First-principles data

MgTiAgIn (space group P4mm) by PBEsol → density of states N(E) averaged over approximately E_F ± 0.2 eV 0.689 states/eV per atom, Fermi velocity averaged over the Fermi surface 3.525 10⁵ m/s, G_Hill 36.40 GPa, Hill-averaged Young's modulus 94.95 GPa, C11 122.4 GPa, C12 51.49 GPa
Hf2VMo2 (space group R-3m, no. 166) by vdW-DF3-opt2 → density of states N(E) averaged over approximately E_F ± 0.2 eV 1.116 states/eV per atom
ordered GaP0.25Sb0.75 (space group Cm, no. 8), -2.4% biaxial strain in the (001) plane, other dimensions held by optB88-vdW → density of states N(E) averaged over approximately E_F ± 0.2 eV 0.034 states/eV per atom
Ca4Ga2Al (space group R-3m) by PBEsol → density of states N(E) averaged over approximately E_F ± 0.2 eV 0.553 states/eV per atom, G_Hill 21.63 GPa, Hill-averaged Young's modulus 53.20 GPa, C11 63.80 GPa, C12 28.00 GPa, C13 11.01 GPa